Calculated properties

fluorinated α-Al2O3(0001), with 15.3 F per nm², ligand transfer F* + AlCl(CH3)2 → Cl* + AlF(CH3)2, which hands Cl to a top Al atom (originally bonded to 3 O and 3 F; already with 2 Cl in place of as many F), 1.37 nm² cell; ωB97M-V//r2SCAN+rVV10 (remark: not checked against measurements; a surface atom is also pulled from its site); final-state energy before desorption, relative to the separated reactants 0.15 eV
the reaction CN* → C* + N* on Mo/Si-terminated tetragonal MoSi2(110); RPBE//rev-vdW-DF2 (remark: not checked against measurements); reaction energy at infinite separation of the adsorbed species -1.12 eV